{"formula": "wet-etch reaction in which aqueous F⁻ breaks the Si-Si bond of silicon modeled as a Si(SiH3)F2-SiH3 cluster", "case": "4 additional explicit water molecules, 1 M etchant, associative mechanism", "xc": "ωB97M-V/SMD//B3LYP-D4", "remark": "this method missed its lab check; no saddle was found, so a constrained structure stands in for it", "Gibbs energy of the first transition state relative to the separated reactants (Si-F forms, 25 °C) [kJ/mol]": 23.8, "Gibbs energy of the second transition state relative to the separated reactants (Si-Si breaks, 25 °C) [kJ/mol]": 41.8}